Calculated properties

Si(110) surface with each topmost Si atom capped by one hydrogen atom, butanethiol adsorbed, 1.25 nm² supercell, gas pressure 10 Pa
functional: transition-state theory on optB88-vdW//r2SCAN+rVV10
remark: not checked against measurements
log10(equilibrium coverage) of the molecularly adsorbed species at 250 °C, as a fraction of sites and with reactions neglected: -8.1